Computed values

Within DFT (r2SCAN), a neutral H interstitial in YZr3N4 (Cmmm) (32-atom cell) is found to have a near-Fermi-level density of states (DOS, window half-width ≈ 0.4 eV) of 0.274 states/eV per atom. Neutral antisite Sr on the Bi sublattice (Sr(Bi)) in Bi2 S1 Sc2 Sr2 (I4/mmm) (35-atom host supercell) was studied in DFT (r2SCAN), where its near-Fermi-level density of states (DOS, window half-width ≈ 0.4 eV) equals 0.928 states/eV per atom. Ca8PN4 (F-43m) was studied in DFT (r2SCAN), where its near-Fermi-level density of states (DOS, window half-width ≈ 0.4 eV) equals 0.197 states/eV per atom. Co3 Ni1 Ti4 (Amm2) was studied in hybrid DFT (HSE06), where its near-Fermi-level density of states (DOS, window half-width ≈ 0.4 eV) equals 0.491 states/eV per atom.